formula & case & functional & remark & log10 of the uptake rate on Cu(111) over that on HfO2 (150 °C) & log10 of the uptake rate on Cu(111) over that on HfO2 (250 °C) & log10 of the uptake rate on Cu(111) over that on HfO2 (350 °C) \\
\hline
bare Cu(111) surface relative to amorphous HfO$_{2}$ with 6.7 OH nm⁻² & initial uptake of HfI4 after the inhibitor bis(dimethylamino)dimethylsilane (100 Pa; a layer with a one-molecule gap in each cell wherever it stays), precursor at 10 Pa & transition-state theory on optB88-vdW//r2SCAN+rVV10 (no better than guessing on published processes) & r2SCAN+rVV10 missed its lab check on sticking probabilities; first steps on ideal surfaces, not a film's selectivity; one patch of a glass that a learned potential made; this approach missed its lab check on selectivity; uptake on Cu(111) may be too high; uptake on HfO2 is rough & 0.0 & 0.0 & -0.8 \\